Simulation summary

Formula  Symmetry  Case  Functional  Remark  Result
MgZnSiO₄  C2/m, #12  -1% strain applied along the [010] axis  CHGNet 0.3.0 (machine-learned potential)  -  energy relative to the unstrained cell 0.044 meV/atom; uniaxial stress, positive in tension -0.058 GPa
Cu2InAlO4  C2/m  +1% biaxial strain in the (001) plane, other dimensions held  RPBE  -  energy relative to the unstrained cell 2.599 meV/atom; mean in-plane stress, positive in tension 3.198 GPa
inverse trirutile Cr₂TeO₆  -  (001) plane strained biaxially by -0.75%  MACE-MPA-0 (machine-learned potential)  not the ground state  energy relative to the unstrained cell 1.212 meV/atom; mean in-plane stress, positive in tension -2.419 GPa
CdPSe₃  -  ultrathin sheet, in-plane εxx = εyy = +4%  r²SCAN  doubtful  energy relative to the unstrained cell 24.24 meV/atom; mean in-plane stress, positive in tension 2.507 N/m
In₄Ga₂P₅As  Pm, #6  (100) plane strained biaxially by -2%  PET-OMAD-S (machine-learned potential)  -  energy relative to the unstrained cell 5.647 meV/atom; mean in-plane stress, positive in tension -1.911 GPa
ZrTiGe₄O₁₂  C2, #5  under +2.4% shear between [001] and [010]  rigid-ion Morse (force field)  -  energy relative to the unstrained cell 1.479 meV/atom; shear stress 1.453 GPa
RuNi  R3̄m, #166  (0001) plane strained biaxially by +1.5%  PET-MAD-S 1.6 (machine-learned potential)  -  energy relative to the unstrained cell 9.441 meV/atom; mean in-plane stress, positive in tension 8.020 GPa
ordered Ta₁.₅Nb₀.₅O₅  Pm, #6  under +4.5% shear between [100] and [001]  MACE-MPA-0+D3(BJ) (machine-learned potential)  -  energy relative to the unstrained cell 5.692 meV/atom; shear stress 2.553 GPa
rhombohedral Sb  R-3m  +1% uniaxial strain along [11-20], other dimensions held  GGA-PBEsol  -  energy relative to the unstrained cell 0.571 meV/atom; uniaxial stress, positive in tension 0.968 GPa
LiCrPBr  P3m1, #156  biaxially strained by +4.5% in the (0001) plane, cell otherwise fixed  SevenNet-l3i5 (machine-learned potential)  -  energy relative to the unstrained cell 25.11 meV/atom; mean in-plane stress, positive in tension 4.447 GPa
SnGe7  Pmm2  -1.6% biaxial strain in the (001) plane  GFN1-xTB (tight binding)  -  energy relative to the unstrained cell 4.963 meV/atom; mean in-plane stress, positive in tension -1.895 GPa
wurtzite GaN  P63mc  +1.5% biaxial strain in the (0001) plane, other dimensions held  PET-OMat-S (machine-learned potential)  -  energy relative to the unstrained cell 7.131 meV/atom; mean in-plane stress, positive in tension 6.232 GPa